Computed values

Re replacing Ce in fluorite ceric oxide was studied in HSE06 (remark: spin-orbit coupling matters here, and is left out; less sure for a partly filled d or f shell; r2SCAN misplaces the host's 4f levels; the host's gap may be too narrow), where its (3+/2+) level relative to the valence band maximum equals 2.47 eV, its (3+/2+) level's depth below the conduction band minimum equals 1.16 eV, its (2+/+) level relative to the valence band maximum equals 2.86 eV and its (2+/+) level's depth below the conduction band minimum equals 0.77 eV.

Within transition-state theory on RPBE with r2SCAN+rVV10's prefactor, one adsorbed Zn atom on the bare (110) surface of NiAl (remark: the same calculation in r2SCAN+rVV10 missed its lab check on barriers) is found to have a per-path rate constant for hopping in the direction with the second-lowest barrier at 25 °C of 960000 s⁻¹, a per-path rate constant for hopping in the direction with the second-lowest barrier at 100 °C of 1.9e+07 s⁻¹, a per-path rate constant for hopping in the direction with the second-lowest barrier at 250 °C of 5.8e+08 s⁻¹ and a per-path rate constant for hopping in the direction with the second-lowest barrier at 400 °C of 3.8e+09 s⁻¹.

An ordered monolayer of the carboxylic acid C13H10O2 (R-COOH → RCOO* + ½ H2, R = biphenyl-4-yl) on bare Rh(111) (4.6 molecules per nm², 2 per cell) was studied in optB88-vdW on rev-vdW-DF2 geometries (remark: not checked against measurements; noisy by about 0.05 eV), where its work function of the surface without the monolayer equals 5.46 eV.

Within binary-encounter-Bethe (BEB) theory on G0W0 levels//ωB97X-D3(BJ), gaseous GeH3 (name: germyl radical) (remark: not checked against measurements) is found to have a total electron ionization cross section at 70 eV of 5.14 Å², a total electron ionization cross section at 100 eV of 4.67 Å², a total electron ionization cross section at 200 eV of 3.36 Å², a total electron ionization cross section at 500 eV of 1.82 Å² and a total electron ionization cross section at 1000 eV of 1.07 Å².

Within r2SCAN ΔSCF on r2SCAN+rVV10 geometries, a surface Hf atom (bonded to 6 O, and to F of the adsorbate; 3.3 Å below the adsorbate-free surface's top heavy atom) beside intact adsorbed CH3F on amorphous HfO2 with 6.7 OH groups/nm² (coverage = 0.84/nm2) (remark: its lab check passed, but had no case like this; one small patch, and a learned potential made the glass; its calibration, in a metal, may not carry over; less sure for a transition metal in a compound) is found to have a Hf 4f7/2 binding energy (referenced to the vacuum level of the adsorbate-free surface, calibrated to one measured line) of 20.85 eV.

Within r2SCAN molecular dynamics, one impact of a neutral 25 eV Ar atom on α-quartz SiO2(0001) with 9.7 geminal silanols per nm² after 9.7 OH per nm² were exchanged for Cl (normal incidence, aimed 0.1 Å from the highest Si atom, on a line passing 1.31 Å from an Cl 1.5 Å above the top and 0.10 Å from an Si at the top, slab at 0 K, depths below the host's highest atom, negative above it) (remark: one trajectory, not a mean) is found to have a rise in potential energy 517.2 fs into the simulation of 4.91 eV.

Within HISS + transition-state theory with a kT/h prefactor, an unsaturated bond on a Ge atom bonded to three other Ge atoms, close to the interface of Al2O3 on Ge(001) (0.7 Å into the Ge from interface 1, the upper (001) face of Ge against Al2O3, total charge 0, reaction: Ge-H → H in one of that atom's back bonds) (remark: one path at one site in one model; a route with other bond changes is lower; not checked against measurements) is found to have a log10 kf (kf in s⁻¹, ZPE-corrected) at 125 °C of -2.9, a log10 kf (kf in s⁻¹, ZPE-corrected) at 400 °C of 3.8, a base-10 logarithm of the reverse rate constant (s⁻¹) including zero-point energy at 125 °C of 6.1 and a base-10 logarithm of the reverse rate constant (s⁻¹) including zero-point energy at 400 °C of 9.1.

An In atom (bonded to 6 O; 3.62 Å from the defect) at interstitial H (charge -1; as H on metal; nearest metals In at 1.8 Å, Ga at 2.1 Å, In at 2.7 Å, In at 2.9 Å and In at 3.3 Å) in amorphous In-Ga-O with In:Ga = 3:1 was studied in HSE06 on r2SCAN geometries (remark: such values missed their lab check, which had only other elements; a learned potential made the glass; usually not the lowest form at this charge), where its ¹¹⁵In quadrupolar coupling constant C_Q equals -136 MHz.

Within binary-encounter-Bethe (BEB) theory on Hartree-Fock orbitals with an ωB97M-V threshold, gaseous Si(iBu)F2 (name: difluoro(isobutyl)silicon) (remark: this method missed its lab check) is found to have a peak electron-impact total ionization cross section (TICS) of 14.4 Å².

An O atom (bonded to 1 In and 2 Zn at 1.92 to 2.04 Å) in amorphous In-Zn-O with In:Zn = 5:1 (defect-free, melt-quenched sample 7) was studied in r2SCAN (remark: such values missed their lab check; a learned potential made the glass), where its ¹⁷O quadrupolar coupling constant C_Q equals -2.84 MHz and its quadrupolar asymmetry equals 0.50.

O at the coincidence interface of Mo(110) with two sheets of graphene (one solute atom per 1.12 nm², matched at 16:22 surface cells, rotated by 6.2°, graphene strained by -0.1% and -2.6%) was studied in r2SCAN+rVV10 (remark: not checked against measurements; an idealized interface, with no sites tried inside the graphene), where its impurity segregation energy at the preferred site with respect to an interstitial position in bulk Mo (negative = exothermic) equals -3.14 eV.

An N atom (in C8H27HfN4; bonded to 2 C and Hf) of reacted Hf(NMe2)4 (turned into C8H27HfN4 (with H3 from the slab, on O)) on TiN(111) with a mixed O/OH termination (O:OH = 2:1) filling all sites of the next N layer (coverage = 0.62/nm2) was studied in RPBE ΔSCF on r2SCAN+rVV10 geometries (remark: its lab check passed, but had no case like this; an idealized termination; other products may be lower; the hole is probably overscreened in this small cell; a charge-transfer final state, so the main line may lie higher), where its N 1s binding energy (referenced to the Fermi level, calibrated to one measured line) equals 399.55 eV and its N 1s binding energy shift relative to the substrate peak equals 2.33 eV.

the reaction IrCl(CO)3(g) + Zn(C2H5)2(g) → Ir(s) + Zn(C2H5)Cl(g) + 1/2 C2H4(g) + 1/2 C2H6(g) + 3 CO(g) was studied in ωB97M-V with measured sublimation enthalpies (remark: this method missed its lab check), where its ΔH(298 K) of reaction equals 0.04 eV.

Within r2SCAN, Sb_P substitutional defect at a 90° Shockley partial with In core in indium monophosphide (InP) (F-43m) (Burgers vector 1/6⟨112⟩, line along ⟨110⟩, glide plane (111), core structure: glide set, with the double-period reconstruction, one defect per 16.7 Å of line) (remark: this method missed its lab check in Si; the core shifts or is rebuilt, so it depends on the defects' spacing; includes the potential of a charged line, which depends on the cell) is found to have a defect–dislocation binding energy at EF = EV + 0.54 eV, positive for attraction of 0.80 eV and a defect–dislocation binding energy at EF = EV + 1.03 eV, positive for attraction of 0.55 eV.

Within PBEsol ΔSCF on r2SCAN+rVV10 geometries, a C atom (bonded to H and 2 C, and to Ge of the surface) of intact adsorbed RuCp2 on clean p(2×2)-reconstructed Si0.5Ge0.5(100) surface with asymmetric dimers (coverage = 0.82/nm2) (remark: not checked against measurements; one random arrangement of the alloy; partly dissociated, with a bond stretched by over 18%) is found to have a core-level C 1s binding-energy shift (relative to C bonded to H, 2 C and Ru in gaseous RuCp2) of -0.91 eV.

Within DD-PBE0 on HSE06 geometries, Cl on O's site next to Si on Zr's site in monoclinic ZrO2 (P21/c) (charge 0, spin 1/2, on the O site with 3 Zr at a mean 2.09 Å, about C1 symmetry, nucleus: Zr with 7 O at 2.05 to 2.32 Å, 5.65 Å from the atom with the most spin) (remark: hardly checked against measurements for such a metal; this charge is never the stable one; the orbital term is left out, and may be large; the isotropic part lacks core polarization) is found to have an anisotropic component (A∥ − A_iso)/2 of the ⁹¹Zr hyperfine tensor of 0.43 MHz.